When the Al(CH$_{3}$)$_{2}$* + CuI* → Al(CH$_{3}$)$_{2}$I* + Cu* step on the (001) facet of the η2 phase of CuAl with Al/Cu termination, Miller indices referred to axes b < c < a is calculated with r²SCAN+rVV10//rev-vdW-DF2 (remark: the same calculation in rev-vdW-DF2 missed its lab check), the activation barrier from the separately adsorbed reactants is 0.83 eV.
We ran optB88-vdW//rev-vdW-DF2 on the reaction cyclo[C(CHO)CHCHCHCH]* + O* → cyclo[C(CO)CHCHCHCH]* + OH* on Ir(100) (remark: the same calculation in rev-vdW-DF2 missed its lab check) and found that its activation barrier from the separately adsorbed reactants is 0.78 eV.
We ran r²SCAN+rVV10//rev-vdW-DF2 on the reaction Al(C2H5)* + H* → Al* + C2H6* on Al-terminated D023-ZrAl3(110) (remark: the same calculation in rev-vdW-DF2 missed its lab check) and found that its activation barrier from the separately adsorbed reactants is 1.92 eV.
When NH$_{2}$* + O* → NH* + OH* on Al-terminated NiAl(100) is calculated with rev-vdW-DF2 (remark: this method missed its lab check), the activation barrier from the separately adsorbed reactants is 1.32 eV.
When Zn(C$_{2}$H$_{5}$)$_{2}$* + WOF$_{4}$* → Zn(C$_{2}$H$_{5}$)$_{2}$F* + WOF$_{3}$* on W(110) is calculated with rev-vdW-DF2 (remark: this method missed its lab check; only an estimate, as no saddle converged; further bonds break past the saddle), the activation barrier from the separately adsorbed reactants is 2.24 eV.
We ran RPBE//rev-vdW-DF2 on the elementary step CH$_{3}$CH$_{2}$OH* + F* ⟶ CH$_{3}$CH$_{2}$O* + HF* on F-precovered Ru(0001) at 11.8 F per nm² (slab cell with a surface area of 1.02 nm²) and found that its activation barrier from the separately adsorbed reactants is 1.31 eV.
We ran optB88-vdW//rev-vdW-DF2 on the reaction Si3H8* + Cl* → SiH3SiH2SiH2* + HCl* on Si-terminated PtSi(011) (axes b < a < c) precovered with 6.3 Cl per nm² (slab cell with a surface area of 1.58 nm²) (remark: the same calculation in rev-vdW-DF2 missed its lab check on clean surfaces' barriers; the layer rearranges into a higher form than its reference, and a lower one may exist) and found that its activation barrier from the separately adsorbed reactants is 1.80 eV.
We ran rev-vdW-DF2 on the reaction Cu(Cp)* + O* → Cu(cyclo[CCHCHCHCH])* + OH* on Cu(111) (remark: this method missed its lab check) and found that its activation barrier from the separately adsorbed reactants is 1.03 eV.
When the reaction Co(tmeda)Cl2* + BH2* → Co(tmeda)Cl* + BH2Cl* on Co(0001) (tmeda: tetramethylethylenediamine) is calculated with r²SCAN+rVV10//rev-vdW-DF2 (remark: the same calculation in rev-vdW-DF2 missed its lab check; a bond is so stretched that an adsorbate may be little more than its pieces; its magnetic state may differ from rev-vdW-DF2's; the barrier may be far too high, as the path may not begin at the reactant's lowest pose; the path's real top is probably higher; only an estimate, as no saddle converged; further bonds break past the saddle), the activation barrier from the separately adsorbed reactants is 1.74 eV.
We ran r²SCAN+rVV10//rev-vdW-DF2 on the reaction C2H5* + O* → C2H4* + OH* on Rh(100) (remark: the same calculation in rev-vdW-DF2 missed its lab check; a lower path, on which other bonds change too, may exist) and found that its activation barrier from the separately adsorbed reactants is 0.75 eV.
When H$_{2}$* + I* → HI* + H* on Al$_{3}$Sc(111) (Al/Sc termination, precovered with 6.0 I per nm²) (slab cell with a surface area of 1.16 nm²) is calculated with r²SCAN+rVV10//rev-vdW-DF2 (remark: the same calculation in rev-vdW-DF2 missed its lab check on clean surfaces' barriers; the barrier may be too high, as the path starts above the reactants' lowest state), the activation barrier from the separately adsorbed reactants is 1.09 eV and the reverse activation barrier from the separately adsorbed products is 0.43 eV.
When the reaction Co(acac)2* + H* → Co(acac)* + Hacac* on Si-terminated CoSi2(111) precovered with 8.1 H per nm² (1.49 nm² cell, Hacac: acetylacetone (enol), acac: acetylacetonate) is calculated with optB88-vdW//rev-vdW-DF2 (remark: the same calculation in rev-vdW-DF2 missed its lab check on clean surfaces' barriers; the layer has a lower arrangement that the search missed; the barrier may be too high, as the path starts above the reactants' lowest state; DFT didn't follow the whole path), the activation barrier from the separately adsorbed reactants is 1.32 eV.